First-principles data

1. TiNb$_2$C$_3$(01$\bar{1}$2) surface (P$\bar{3}$m1): DFT (r2SCAN) surface energy 1.63 J/m2
2. Fe$_4$Al$_3$Si (P4/mmm): DFT-PBEsol shear modulus 123 GPa, Young's modulus 308 GPa
3. ErPbH (P4/nmm): r2SCAN+rVV10 volume 18.7 Å³/atom
4. LaCrAsO (P4/nmm): DFT (r2SCAN) shear modulus 36 GPa, Young's modulus 95 GPa
5. Cu$_3$AsTe$_4$(112) surface (I$\bar{4}$2m): r2SCAN+rVV10 surface energy 0.45 J/m2
6. Zn2SnSiAs4 (I-4): hybrid DFT (HSE06) calculated least direct gap 1.37 eV
7. GeSiSe$_3$ (C2/m): optB86b-vdW density 4.51 g/cm³, energy above competing phases 49 meV/atom
8. BaNiH4 (Cmcm): the RPA on a reaction (on r2SCAN's orbitals, with some energies from r2SCAN) (remark: from its rivals) mean energy to give off all its H2 by the RPA 0.95 eV per molecule
9. chalcopyrite silver indium diselenide: DFT (r2SCAN) shear modulus 14 GPa, Young's modulus 37 GPa
10. antimony thiophosphate (SbPS$_4$) (P$\bar{1}$), (01$\bar{1}$) surface plane: r2SCAN+rVV10 surface energy 0.12 J/m2
11. CaYRh$_4$ (F$\bar{4}$3m): DFT (r2SCAN) formation energy -0.63 eV/atom
12. zinc hexafluorotitanate (ZnTiF$_6$) (Fm$\bar{3}$m): DFT (r2SCAN) formation energy -3.28 eV/atom
13. Sr2MgMoO6 (Fm-3m), no spin: DFT (r2SCAN) bulk modulus 145 GPa
14. D022-TiGa3 (I4/mmm): DFT (r2SCAN) shear modulus 84 GPa, Young's modulus 202 GPa
15. NdFeSi (P4/nmm): DFT-PBEsol density 6.86 g/cm³, energy above competing phases -53 meV/atom, states at Fermi level 0.89 per eV per atom
16. C$_6$O$_3$N$_6$(20$\bar{2}$1) surface (P6$_3$/m): r2SCAN+D4 surface energy 0.10 J/m2
17. BiPd3O6 (Cmmm): DFT (r2SCAN) net magnetic moment 0.00 μB/atom
18. 2H-tungsten telluride: AMSET (on r2SCAN's bands) mobility of electrons in the cell 776.0 cm²/(V s), mobility of holes in the cell 852.2 cm²/(V s)
19. GdCoAl4 (Cmcm): DFT (r2SCAN) formation energy -0.48 eV/atom
20. Mg$_4$In$_2$Ga$_5$ (P2/m): the RPA on formation and cohesion (on r2SCAN's orbitals) cohesive energy by the RPA 2.26 eV per atom
21. Ba$_3$SbBO$_3$ (P6$_3$/mmc): DFT (r2SCAN) formation energy -2.54 eV/atom
22. K$_2$P$_2$S$_6$ (Immm): diffusion Monte Carlo on cohesion (with LDA's fixed nodes, against r2SCAN) correction by diffusion Monte Carlo to the cohesive energy -0.03 eV per atom
23. Na$_2$MgGeO$_4$ (Pc): DFT (r2SCAN) shear modulus 33 GPa, Young's modulus 86 GPa
24. P2Cl4 (P21/c), (100) surface: r2SCAN+rVV10 surface energy 0.10 J/m2
25. GaPSe$_2$S$_2$ (P222): optB86b-vdW formation energy -0.28 eV/atom
26. La$_2$SnTe(001) surface (C2/c): r2SCAN+rVV10 surface energy 0.68 J/m2
27. alpha-Zn2V2O7 (C2/c): DFT (r2SCAN) calculated least direct gap 2.90 eV
28. beta-diantimony tetroxide: r2SCANh net magnetic moment 0.00 μB/atom
29. full-Heusler Sr$_2$AuBi: hybrid DFT (HSE06) calculated least direct gap 0.65 eV, calculated band gap with spin-orbit coupling 0.39 eV
30. Co$_2$CuGe$_2$(01$\bar{1}$1) surface (P3m1): DFT (r2SCAN) surface energy 1.35 J/m2
31. CrAl$_3$ (I4/mmm), compare: mixture: DFT (LDA) volume in LDA 13.67 Å³ per atom, formation energy in LDA -0.121 eV per atom, largest moment on an atom in LDA 1.46 μB; vs measured: CrAl3 (phase not stated): formation enthalpy -12 kcal/mol (298 K)
32. LiCaBi (Pnma): hybrid DFT (HSE06) calculated least direct gap 1.10 eV, calculated band gap with spin-orbit coupling 0.52 eV